Calculated properties

According to GGA-PBEsol, a kink in a step parallel to the [-111] direction on the (211) facet of W (No. 229) (averaged over tungsten atoms having 8 neighbors within a 3.28 Å radius, from high-index (15 7 10) without reconstruction, 8.2 Å between kinks, terraces of width 11.7 Å) has an outward displacement from the bulk site (normal to the vicinal surface) of -0.18 Å, a mean change in its bond lengths from the bulk of -2.7 % and a centre of its occupied d states (relative to the Fermi level) of -2.23 eV.
According to HSE06 on r²SCAN geometries, a Ga atom (neighbours O at 1.81, 1.85 and 1.92 Å; nearest metal Zn at 3.00 Å; 2.37 Å from the defect) with the most spin in its sphere at an O vacancy holding one H (charge 0; as H on metal; the missing O was bonded to 1 In and 2 Ga; nearest metals Ga at 1.7 Å, In at 2.2 Å, Ga at 2.4 Å, Ga at 3.4 Å and Ga at 3.8 Å) in amorphous multicomponent oxide with In, Ga and Zn cations in a mole ratio of 2:3:1 (remark: not checked against measurements; a learned potential made the glass; this method's Ga and In couplings were 30 to 70% too small in two measured radicals; the isotropic part lacks core polarization; this form is never the stable one in HSE06) has an isotropic ⁶⁹Ga hyperfine coupling of 1699 MHz, a principal ⁶⁹Ga hyperfine value (smallest in size) of 1632 MHz, a principal ⁶⁹Ga hyperfine value (middle in size) of 1633 MHz and a principal ⁶⁹Ga hyperfine value (largest in size) of 1833 MHz.
According to rev-vdW-DF2, the reaction Rh(acac)(cod)* + O* → Rh(cyclo[CH2CH2CHCHCH2CHCHCH])(acac)* + OH* on Rh(100) (acac: acetylacetonate, cod: 1,5-cyclooctadiene) (remark: this method puts whole depositions too far uphill) has a reaction energy (each species adsorbed separately) of -0.28 eV.
According to r²SCAN on HSE06 geometries, Zn on In's site next to interstitial F in bixbyite In2O3 (Ia-3) (charge -1, spin 1/2, on the In site with 6 O at a mean 2.18 Å, about C1 symmetry, nucleus: O with 3 In at 2.11 to 2.17 Å and 1 Zn at 2.28 Å, 2.63 Å from the atom with the most spin) has a net spin on the atom (in its Voronoi cell) of 0.103 electrons.
At the HSE06-D3(BJ)//r²SCAN+rVV10 with a CCSD(T) cluster correction level, the reaction O-H* + TiCl4 → O-TiCl3* + HCl (first ligand exchange) on Si0.5Ge0.5 (100) with each dimer carrying OH on its Si atom and H on its Ge atom, alternating from one side of the row to the other (slab model with a 1.22 nm² lateral cell) (remark: r2SCAN+rVV10 missed its lab check on barriers; one random arrangement of the alloy) shows an activation barrier (from the adsorbed state) of 0.69 eV, a transition-state energy (relative to the separated reactants) of -0.32 eV, a reverse barrier (from the adsorbed products) of 0.56 eV and an overall barrier (largest rise from any state to a later one, desorption included) of 0.69 eV.
According to rev-vdW-DF2, Cu_2 cluster on the clean m-WO3(001) surface (most stable configuration found, no reaction with the surface) (remark: the same calculation in r2SCAN+rVV10 missed its lab check) has a binding energy per atom against isolated adatoms (positive if bound) of -0.46 eV, an energy to detach one atom as an isolated adatom of -0.91 eV, an energy per atom relative to the bulk metal of 0.92 eV and a binding energy per atom against free atoms (positive if bound) of 2.68 eV.
According to harmonic transition-state theory on rev-vdW-DF2, HCOOH* → COOH* + H* on Ir(211) precovered with 1.8 CH2CHCH2/nm² (slab area 1.09 × 10⁻¹⁴ cm² per cell) (remark: this method missed its lab check on clean surfaces' barriers; any barrier to entering the layer is left out) has a log10 of the reaction probability per collision from the gas (300 °C, if the layer doesn't block it) of 0.0.
At the DD-PBE0 on HSE06 geometries level, the calcium-silicon pair (Ca_Al–Si_Al) in corundum (Al2O3) (charge +2, spin 1, about C1 symmetry, nucleus: Al with 6 O at 1.80 to 2.15 Å, 5.86 Å from the atom with the most spin) (remark: the isotropic part lacks core polarization) shows an isotropic ²⁷Al hyperfine coupling a of -13.8 MHz and an axial ²⁷Al hyperfine coupling b (A∥ = a + 2b) of 0.33 MHz.
According to r²SCAN+rVV10 on rescaled rev-vdW-DF2 geometries, TiSi2(131) (C54 structure) with mixed Si/Ti termination and subsurface interstitial N (axes a < b < c, the most weakly bound atom of an adsorbed layer of 5.4 N atoms/nm² (4 per cell), with the others left on the surface, most stable site up to 2.15 Å deep) (remark: the same calculation in rev-vdW-DF2 missed its lab check on pure metals; metastable, as a structure with a displaced host atom lies lower) has an energy relative to N on the surface of 1.00 eV.
At the HSE06 ΔSCF on r²SCAN geometries level, C on O's site next to W on Hf's site in HfZrO4 (Pc) (polar orthorhombic phase, Hf and Zr in alternate (001) planes, charge 0, on the O site with 2 Hf at 2.04 to 2.13 Å and 1 Zr at 2.17 Å, atom: Hf with 6 O at 2.04 to 2.24 Å and 1 C at 2.28 Å, 2.3 Å from the defect) (remark: such values missed their lab check, which had only other elements; the frozen core may make Hf's shifts 10 to 20% too large) shows a core-level Hf 4f binding-energy shift (relative to the perfect crystal) of -0.24 eV.
According to PBEsol ΔSCF on r²SCAN+rVV10 geometries, a surface Hf atom (bonded to 3 O and 3 F, and to Cl of the adsorbate; 2.7 Å below the adsorbate-free surface's top heavy atom) beside intact adsorbed AlCl3 on am-HfO2 with a surface F concentration of 6.7 at./nm² (surface coverage 0.84 nm⁻²) (remark: its lab check passed, but had no case like this; one small patch, and a learned potential made the glass; the surface is metastable, as it has a lower form; less sure for a transition metal in a compound) has a core-level Hf 4f7/2 binding-energy shift (relative to the substrate's own line) of 0.73 eV.
At the r²SCAN level, a Zn atom (bonded to 4 O; 2.36 Å from the defect) at two interstitial H from a split H2 (charge 0; as one H on metal and a hydroxyl; the metals nearest to either H are In at 1.8 Å, Zn at 2.3 Å, Zn at 2.4 Å, In at 2.8 Å and In at 2.8 Å) in In-Zn-O in the amorphous phase (In:Zn at. ratio 5:1) (remark: not checked against measurements; a learned potential made the glass; with the core hole its sign may differ) shows an initial-state Zn 1s binding-energy shift (relative to its element's mean in the defect-free film) of 0.22 eV and an initial-state Zn 1s binding-energy shift (relative to the same atom without the defect) of 0.04 eV.